crystal & symmetry & method & formation energy [eV/atom] \\
\hline
RuPd2Co3Si3 & Amm2 & PET-OMat-S (machine-learned potential) & -0.46 \\